Task: estimate the r²SCAN result for a random alloy of Cu2SiSe2.688S0.312 (space group Cc, No. 9).
Answer: E_f -0.4 eV atom⁻¹